DFT results

compound, case, method, remark, defect charge q stable over the whole Si0.5Ge0.5 bandgap [e]
single germanium vacancy near the boundary between SiO2 and (001) Si0.5Ge0.5 pseudomorphically strained to silicon, "3.3 Å into the Si0.5Ge0.5 from interface 2, at a site bonded to 2 Ge + 2 Si", TASK, one site in one model; shallow levels aren't counted; a nearby site is lower; a lower state of another sort isn't counted, -1